Computed values

WMo2Ge4Si2 (Fmm2), (110) surface, 8.0 Å film by N12 (remark: doubtful: it includes the strain energy of another functional's geometry) => surface energy 2.36 J/m2
Ti3Ru3Ni2Al2 (Amm2), (010) surface, 4.1 Å film by PBEsol => surface energy 2.29 J/m2
Ti4Co5Ag (P4/mmm), (101) surface, 11.7 Å film by r2SCAN (remark: doubtful) => surface energy 1.74 J/m2
Rb2CrCl4 (I4/mmm), (100) surface, 9.9 Å film by PBEsol => surface energy 0.19 J/m2
CsKCd2Sb2 (P-3m1), (11-20) surface, 4.8 Å film by r2SCAN => surface energy 0.33 J/m2
Ca$_{2}$MgO$_{3}$ (Immm), (010) face, 11.6 Å film by PBEsol => surface energy 0.71 J/m2
Pb$_{5}$S$_{3}$SeTe (Imm2), (100) face, 6.4 Å film by HSE06 (remark: doubtful: it includes the strain energy of another functional's geometry) => surface energy 0.55 J/m2
OsBiSe (P2$_{1}$/c), (010) face, 12.8 Å film by rev-vdW-DF2 (remark: doubtful: it includes the strain energy of another functional's geometry) => surface energy 1.10 J/m2